DFT results

GaAlN2 (P3m1), -1% biaxial strain in the (0001) plane; PBE (remark: doubtful: it includes the strain energy of another functional's geometry); elastic strain energy 8.681 meV/atom
RbAu5 (P6/mmm), +3.6% shear strain between [1-100] and [11-20]; PET-OMAD-S (machine-learned potential); elastic strain energy 2.536 meV/atom; shear stress σ_s 1.058 GPa